Simulation summary

Within r2SCAN+rVV10, the etch step (*O)3Si(OH) + HF(g) + NH3(g) → (*O)3SiF + H2O(g) + NH3(g) (HF replacing OH, with NH3 as the proton's relay) on SiO2(101) (α-cristobalite) with a surface hydroxyl density of 4.9 nm⁻² in the form of single silanols (surface unit cell of 1.63 nm²) (remark: other bonds change too; the saddle covers only a later part of the step) is found to have a zero-point energy correction to the activation barrier, relative to the adsorbed state of -0.05 eV.